Co₄FePt₈ (C2/m, #12), at 8 GPa / r²SCAN / mean atomic volume: 13.5 Å³ per atom